Computed values

manganous sulfate in Cmcm, #63 (-0.75% biaxial strain in the (100) plane) was studied in DFT-LDA, where its effective mass of electrons equals 1.81 mₑ.